According to r2SCAN meta-GGA, Na2CaHf3O8 (#160) has a nearest neighbours (Hf–O) of 2.05 Å, a nearest neighbours (Ca–O) of 2.22 Å and a nearest neighbours (Na–O) of 2.25 Å.

According to r2SCAN meta-GGA, SmCo12B6 (R-3m) has a nearest neighbours (Co–B) of 2.02 Å and a nearest neighbours (Sm–B) of 3.02 Å.

According to r2SCAN+rVV10, Pb4SnS5 (#139) has a nearest neighbours (Sn–S) of 2.89 Å and a nearest neighbours (Pb–S) of 2.93 Å.

According to r2SCAN+U, CdCr2(P2O7)2 (#2) has a nearest neighbours (P–O) of 1.49 Å, a nearest neighbours (Cr–O) of 1.92 Å and a nearest neighbours (Cd–O) of 2.28 Å.